Simulation summary

Crystal  Symmetry  System  Theory  Remark  Result  measured
tetragonal SnO  I4/m  -1.2% equibiaxial strain in (100)  r²SCAN+rVV10  -  harmonic mean of the directional hole effective masses 0.841 mₑ; elastic strain energy 1.202 meV atom⁻¹; half-trace of the in-plane stress tensor (compression negative) -0.622 GPa  -
monoclinic Pd4AuIn  C2/m  -  MACE-MPA-0 (machine-learned potential)  -  atomic volume 16.5 A^3/atom  -
rhombohedral COS  R3m  external pressure of 2 GPa  LDA  -  atomic volume 15.8 A^3/atom  -
rhombohedral Ba3La3YO9  R3  -  HSE12  -  calculated bandgap energy 4.93 eV  -
hexagonal AgCN  P6mm  -  rev-vdW-DF2  -  formation energy per atom 0.45 eV atom⁻¹  AgCN (R3m): formation enthalpy = 146 kJ/mol (298 K)
trigonal NbWZr2S8  P3m1  -  PBEsol+DMFT  -  calculated bandgap energy 0.00 eV  -
tetragonal Ni5PdIn2  I4/mmm  -  SevenNet-l3i5 (machine-learned potential)  -  atomic volume 13.8 A^3/atom  -
monoclinic PbSbSe2I  C2/m  external pressure of 4.5 GPa  HSE  -  maximum first-shell I–neighbour separation r_max 3.118 Å; relative volume variation -11.88 %  -
TiNbSi2As2  P4mm  -  GGA-PBEsol  -  DOS within ~0.2 eV of E_F 0.304 states/eV per atom; G_H 111.7 GPa; VRH Young's modulus 269.2 GPa; C11 279.4 GPa; C12 94.15 GPa; C13 77.38 GPa  -
orthorhombic SrCa4Bi2O2  Pmm2  -  GGA-PBEsol  -  G_H 31.70 GPa; VRH Young's modulus 79.15 GPa; Hill-averaged Poisson ratio 0.248; speed of sound (longitudinal, polycrystalline) 4.251 km s⁻¹; transverse sound velocity v_t of the polycrystalline aggregate 2.459 km s⁻¹  -
hexagonal TiPtSi  P6_3mc  -  GGA-PBEsol  -  DOS within ~0.2 eV of E_F 0.334 states/eV per atom; G_H 75.60 GPa; VRH Young's modulus 198.5 GPa; ΔE (vs. Pnma phase) 91.54 meV atom⁻¹; Hill-averaged Poisson ratio 0.313; speed of sound (longitudinal, polycrystalline) 5.272 km s⁻¹  -
rhombohedral Y3Cd2Al7  R-3m  -  r²SCAN  -  DOS within ~0.4 eV of E_F 0.334 states/eV per atom  -
HfZrI4Cl2  C2  -2% biaxial strain in the (001) plane  HSE06+D3(BJ)  doubtful  calculated bandgap energy 0.52 eV  -
orthorhombic WCrNi  Imma  -1% equibiaxial strain in (010)  optPBE-vdW  -  atomic volume 12.6 A^3/atom  -
tetragonal Ru3Ni  P4/mmm  -  r²SCAN  -  DOS within ~0.2 eV of E_F 1.309 states/eV per atom; mean carrier speed at the Fermi energy 3.972 10⁵ m/s  -
monoclinic ScCr5N6  C2/m  external pressure of 4 GPa  GGA-PBEsol  -  DOS within ~0.4 eV of E_F 0.785 states/eV per atom; spin polarisation of the electronic states near the Fermi level 50.74 %; maximum local spin moment 2.213 Bohr magnetons  -
monoclinic Ba2CaNbO6  C2/m  -  vdW-DF  doubtful: it includes the strain energy of another functional's geometry  formation energy per atom -3.14 eV atom⁻¹  -
LiNbRuGe  F-43m  on the lattice of LiNbRuSi  r²SCANh  -  calculated smallest direct gap 2.042 eV  -
tetragonal HfPd2  I4/mmm  -  r²SCAN+SOC  -  DOS within ~0.2 eV of E_F 0.568 states/eV per atom  -
orthorhombic Pt3NiZn  Cmcm  collinear AFM, moments changing sign from one (001) plane to the next  GGA-PBEsol  -  net magnetization 0.00 Bohr magnetons per atom  -
PtIn2SnO6  R3  -  GGA-PBEsol  -  calculated bandgap energy 0.00 eV  -
monoclinic In2Si2O7  P2_1/m  -  r²SCAN  -  electron effective mass m* 0.35 mₑ  -
trigonal Eu2MgH6  P-3m1  -  r²SCAN  -  maximum local spin moment 6.560 Bohr magnetons  -
Ni2AgIn4  R-3m  -  r²SCAN  -  atomic volume 19.9 A^3/atom  -
monoclinic FeHgO  C2/m  spin-unpolarized  GGA-PBEsol  -  atomic volume 16.1 A^3/atom  -
orthorhombic CaLu3Se4  Cmmm  -  HSE  -  DOS within ~0.2 eV of E_F 0.354 states/eV per atom  -
tetragonal Cr2CoGe  P4/mmm  -  optPBE-vdW  -  DOS within ~0.2 eV of E_F 1.004 states/eV per atom; mean carrier speed at the Fermi energy 2.053 10⁵ m/s  -
Ag2Se  Pn-3m  -  WC  -  C11 43.86 GPa; C12 44.31 GPa; C44 -2.08 GPa  -
Ta4IrCu3  Pmmm  +0.75% uniaxial strain along [010]  HSE  -  DOS within ~0.2 eV of E_F 0.621 states/eV per atom; elastic strain energy 0.190 meV atom⁻¹; uniaxial stress σ (positive in tension) 0.668 GPa  -
CaFeNiSi2  I-4m2  -2% biaxial strain in the (001) plane  PBEsol+DMFT  -  long-time d-shell moment in the paramagnet (maximum over sites) 0.234 Bohr magnetons; highest instantaneous on-site magnetic moment of the d electrons 1.687 Bohr magnetons; quasiparticle mass enhancement 1/Z 1.252  -
FeMoO4Cl  P4/nmm  -  PBEsol+DMFT  -  calculated bandgap energy 2.62 eV  -
orthorhombic MnFePtNi5  Amm2  under uniaxial strain of +1% in the [100] direction  GGA-PBEsol  -  DOS within ~0.2 eV of E_F 0.748 states/eV per atom; spin polarisation of the electronic states near the Fermi level -29.26 %; maximum local spin moment 3.281 Bohr magnetons; elastic strain energy 0.611 meV atom⁻¹; uniaxial stress σ (positive in tension) 1.772 GPa  -